DFT results

formula	space group	functional	net moment [μB per atom]
CsCoFeF6	C2/m	r2SCAN+U	0.22
SnIr2Sr2	C2/c	r2SCAN meta-GGA	0.00